First-principles data

Within r2SCAN meta-GGA, Ag2GaAlO4 (R-3m) is found to have a magnetic moment per atom of 0.00 μ_B/atom. CuMgMnGaO4 (I-4) was studied in r²SCAN+U (remark: the magnetic order is undecided), where its magnetic moment per atom equals 0.00 μ_B/atom. Within r²SCAN+U, Mn2Fe2OsF15 (C2/c) is found to have a magnetic moment per atom of 0.00 μ_B/atom. Within r²SCAN+U, SrTiO2 (R-3) is found to have a magnetic moment per atom of 0.00 μ_B/atom. Ba2Fe6O11 (P321) was studied in r²SCAN+U, where its magnetic moment per atom equals 0.00 μ_B/atom. Within r²SCAN+rVV10, NbO(SeO3)F (R3) is found to have a magnetic moment per atom of 0.00 μ_B/atom. MnCrOF2 (P-1) was studied in r²SCAN+U, where its magnetic moment per atom equals 0.00 μ_B/atom. Within GGA-PBEsol, HfCuIn (F-43m) is found to have a magnetic moment per atom of 0.00 μ_B/atom.